Simulation summary

[DFT-HSE06] Sn2Y4K2S11 [P4/ncc, no. 130]: theoretical smallest direct gap = 2.37 eV, theoretical band-gap energy (incl. SOC) = 2.36 eV, theoretical direct band gap with SOC = 2.36 eV
[DFT-HSE06] GaAcIO6 [P312, no. 149]: theoretical smallest direct gap = 3.30 eV